Calculations on the etch step *Hf + *OH + HI(g) → *Hf-I + H2O(g) (HI turning OH into H2O) on aminated monoclinic HfO2(001) surface carrying 3.8 μ-NH2 and 3.8 μ-OH groups per nm² (periodic surface cell, 1.06 nm² in area) with HSE06-D3(BJ)//r²SCAN+rVV10 (remark: not checked against measurements; other bonds change too; the surface is metastable, as it has a lower form) yield a ΔE (separated reactants → separated products) of 0.51 eV, a final-state energy before desorption, relative to the separated reactants of -1.73 eV and a product desorption energy of 2.23 eV.
With rev-vdW-DF2, we obtain for a single N dopant replacing a host atom 4.7 Å under the Al(111) surface (N moves off-site on relaxation) a z(N) − z(top atoms of clean surface) of -3.51 Å, an off-center displacement of N of 2.26 Å, a distance between N and the closest Al atom of 1.95 Å, a Bader charge on N of -2.58 e and a maximum host-atom displacement of 0.21 Å.
With harmonic transition-state theory on optB88-vdW//rev-vdW-DF2, we obtain for Al(C2H5)2* + TiF4* -> Al(C2H5)2F* + TiF3* on γ-TiAl(110) with Al termination (remark: the same calculation in rev-vdW-DF2 missed its lab check on barriers; a reactant or product has no intact minimum) a log10 of the reverse rate constant in s⁻¹ at 300 °C, per site at unit coverages of 12.2.
With scalar-relativistic Hartree-Fock, we obtain for the C–Hg pair (neutral atoms, isolated) (lowest electronic state found, head-on collision, vs. center-of-mass energy) (remark: not checked against measurements) a distance of closest approach r0 at E = 1000 eV of 0.4574 Å and a distance of closest approach r0 at E = 3000 eV of 0.3031 Å.
Calculations on N-doped 180° (100) domain wall (N on the O site) in the polar orthorhombic Pca2_1 phase of HfO2 (tetragonal mode preserved across the wall, polar layers in registry, charge state -1, defect at (0.25, 0.25, 0.25) in the nonpolar parent cell, 4-fold coordinated O site, one defect per 51 Å² of wall) with r²SCAN+rVV10 (remark: not checked against measurements; the fixed cell favours places midway through a step; uncorrected for its images' field, which can attract the wall) yield a defect binding energy at the domain wall, where positive values favor binding of 0.103 eV.
Calculations on the reaction 5 Nb(CH3)3Cl2(g) + 3/2 Si2Cl6(g) + 17 H2(g) → Nb5Si3(s) + 15 CH4(g) + 19 HCl(g) with ωB97M(2) with measured sublimation enthalpies and rev-vdW-DF2's formation energy of the solid (remark: the same calculation in ωB97M-V missed its lab check) yield a reaction enthalpy ΔH at T = 298 K of -7.95 eV.
With ωB97M-V//ωB97X-D3(BJ), we obtain for electron-impact cracking of SiCl3(NH3) gas to SiCl2(NH3)⁺ + Cl + 2e⁻ (remark: not checked against measurements) a thermodynamic energy threshold E_thr at 0 K of 10.06 eV.
With r²SCAN+rVV10, we obtain for a freestanding (100) film of orthorhombic TiO2 (brookite, space group Pbca) with a thickness of 6 cation layers (indices for (a, b, c) = (9.2, 5.4, 5.1) Å, 1 H2O(ads) per 28 Å² on each side) (remark: not checked against measurements) a bond length averaged over cation layer 1 as counted from each of the two surfaces of 1.892 Å, a bond length averaged over cation layer 2 as counted from each of the two surfaces of 1.941 Å and a bond length averaged over cation layer 3 as counted from each of the two surfaces of 1.944 Å.
With r²SCAN+rVV10, we obtain for the reaction OH* + aniline → NHPh* + H2O on hydroxylated monoclinic ZrO2(-111), with 4.5 bridging OH per nm² (1.33 nm² cell) (remark: this method missed its lab check on barriers; includes a rearrangement of the surface) a ΔE‡ (from the adsorbed state) of 0.44 eV.
With BEEF-vdW on rev-vdW-DF2 geometries, we obtain for an ordered monolayer of the thiol C12H26S (R-SH → RS* + ½ H2, R = dodecyl) on pristine TiN(100) (molecular coverage 3.74 nm⁻², 1 per periodic cell) (remark: this kind of calculation missed its lab check; such changes were mostly too negative) a work function change upon coating of 1.00 eV.
With rev-vdW-DF2, we obtain for the atomic Cl adsorbate on the Pt(111) slab (2.1 chlorine atoms per square nanometre, energetically most favourable site) a ν_min(Cl) (lowest of 3 modes, fixed host) of 109 cm-1, a Cl vib. freq. (fixed host, 2nd highest of 3 modes) of 113 cm-1 and a highest of the three vibrational frequencies of Cl (host atoms fixed) of 205 cm-1.
With r2SCAN meta-GGA, we obtain for a Zn atom (bonded to 4 O; 2.71 Å from the defect) at an O vacancy (charge +2; the missing O was bonded to 2 In and 2 Zn; nearest metals Zn at 2.2 Å, In at 2.4 Å, In at 2.5 Å, Zn at 2.7 Å and Ga at 3.4 Å) in amorphous 3:1:1 indium-gallium-zinc oxide (remark: such values missed their lab check; a learned potential made the glass) a ⁶⁷Zn NQCC (C_Q) of 27.3 MHz and a quadrupolar asymmetry of 0.20.
Calculations on a C atom (bonded to H and 2 C) of intact adsorbed acetylacetone (enol) on clean C54-TiSi2(001) slab (surface coverage 0.64 nm⁻²) with PBEsol ΔSCF on r²SCAN+rVV10 geometries (remark: not checked against measurements; the thin slab distorts; the surface is metastable, as it has a lower form) yield a core-level C 1s binding-energy shift (relative to C bonded to H and 2 C in gaseous Hacac, after adding the adsorbate-free surface's work function) of -2.10 eV.
With r2SCAN meta-GGA, we obtain for a Ga atom (neighbours O at 1.80, 1.85 and 1.89 Å; nearest metal Ga at 2.83 Å; 1.79 Å from the defect) with the most spin in its sphere at an O vacancy (charge +1; the missing O was bonded to 3 Ga; nearest metals Ga at 1.8 Å, Ga at 1.8 Å, Ga at 2.4 Å, Ga at 3.3 Å and Zn at 3.4 Å) in amorphous In-Ga-Zn oxide (In:Ga:Zn = 1:2:1) (remark: not checked against measurements; a learned potential made the glass; this method's Ga and In couplings were 30 to 70% too small in two measured radicals; the isotropic part lacks core polarization; this form is never the stable one in HSE06) an isotropic hyperfine parameter for ⁶⁹Ga of 1176 MHz, a smallest-magnitude principal value of the ⁶⁹Ga hyperfine tensor of 1117 MHz, a ⁶⁹Ga HFC tensor principal value of intermediate magnitude of 1120 MHz and a largest-magnitude principal value of the ⁶⁹Ga hyperfine tensor of 1292 MHz.
With r²SCAN+rVV10, we obtain for the tetragonal P42/nmc phase of HfO2 with Y (3.12% of cation sites) and Sc (3.12% of cation sites), charge-balanced by vacancies on 1.56% of the O sublattice (relaxed lattice parameters and positions (zero stress), one Hf30YScO63 SQS, no configurational averaging) (remark: the tetragonal cell is distorted, and is tetragonal only on average) a cell volume per cation of 33.20 Å³.
With r²SCAN+rVV10//rev-vdW-DF2, we obtain for scission of surface-bound CCHCHCCHCC into surface-bound CHCCHCC and CHC on Mo(110) (remark: the same calculation in rev-vdW-DF2 missed its lab check) a forward activation barrier from the adsorbed reactant of 0.96 eV.
Calculations on the reaction O-H* + AlMe2(OiPr) → O-AlMe2* + iPrOH (first ligand exchange) on hydroxylated α-Al2O3(0001), with 15.3 bridging OH per nm² (1.37 nm² cell) with r²SCAN+rVV10 yield a slab HOMO energy vs. vacuum before reaction of -5.57 eV, a position of the initial slab's lowest empty electronic state relative to E_vac of -0.60 eV and an out-of-plane dipole moment change per cell from the starting surface to the transition state (outward positive) of -0.38 e Å.
Calculations on SiH2I2* → SiH2I* + I* on the Si-terminated CoSi2(111) surface with harmonic transition-state theory on RPBE//rev-vdW-DF2 (remark: the reactant is unbound in this method, so this means little) yield a base-10 logarithm of the forward reaction rate constant in s⁻¹ at 200 °C of 6.6, a base-10 logarithm of the forward reaction rate constant in s⁻¹ at 300 °C of 7.7 and a base-10 logarithm of the forward reaction rate constant in s⁻¹ at 400 °C of 8.4.
Calculations on an In atom (with a share of the trapped electrons; neighbours O at 2.14, 2.20 and 2.38 Å; nearest metal Zn at 2.75 Å; 3.74 Å from the defect) at an O vacancy holding one H (charge -1; as H on metal; the missing O was bonded to 2 In and 1 Ga; nearest metals Ga at 1.7 Å, In at 1.9 Å, Ga at 3.3 Å, Zn at 3.6 Å and In at 3.7 Å) in amorphous InGaZnO4 of low density (4.75 g/cm³) with LAK on r²SCAN geometries (remark: such values missed their lab check, which had only other elements; a learned potential made the glass; it may ionize in a larger cell; metals trap two of the electrons, and in HSE06 such forms are almost never as stable as charge +1) yield an indium-115 quadrupolar coupling C_Q of 249 MHz and a quadrupolar asymmetry of 0.65.
With r²SCAN+rVV10, we obtain for Ta(NtBu)(NEt2)3 adsorbed on β-Si3N4(0001) with 6.0 F and 6.0 NH per nm² (non-dissociative adsorption, θ = 0.67 nm⁻²) an adsorption-induced deformation energy of the surface of 0.01 eV, a distortion energy of the adsorbate, E_dist,ads of 0.07 eV, an interaction term of the adsorption energy, with adsorbate and surface in their deformed geometries of -0.97 eV and a nonlocal vdW term of the adsorption energy of -0.80 eV.
With r²SCAN+rVV10, we obtain for HNEt2 adsorbed on amorphous SiO2 with 4.1 OH per nm² (coverage 0.69 per nm², reacted: C4H12N (with H from the surface, unbound)) (remark: this method missed its lab check; one small patch, and a learned potential made the glass; the surface is metastable, as it has a lower form; other products may be lower) a reactive adsorption energy relative to the gas-phase molecule (negative = exothermic) of -1.33 eV.
Calculations on an O atom (bonded to 1 In, 1 Ga and 1 Zn at 1.87 to 2.04 Å) in amorphous 4:2:3 indium-gallium-zinc oxide (no defects, quench #6) with LAK on r²SCAN geometries (remark: such values missed their lab check; a learned potential made the glass) yield a ¹⁷O NMR quadrupolar coupling parameter C_Q of 4.71 MHz.
With B2GP-PLYP-D3(BJ)//ωB97X-D3(BJ), we obtain for gaseous ZnClBr (name: bromochlorozinc) a VIE of 11.06 eV.
Calculations on the reaction N-H* + MoF6 → N-MoF5* + HF on amorphous Si2N2O surface model with NH2, OH and NH groups at respective areal densities of 1.7, 3.4 and 3.4 nm⁻² (1.18 nm² slab cell, gas phase at 10 Pa) with transition-state theory on rev-vdW-DF2//r²SCAN+rVV10 (remark: this method missed its lab check on sticking probabilities; includes a surface proton's move; its edge-sharing tetrahedra may be unusually reactive; one patch of a glass that a learned potential made; the slab has a lower form; with estimated vibrations) yield a decadic logarithm of the rate coefficient in s⁻¹ for reaction out of the adsorbed state at 250 °C of 3.5.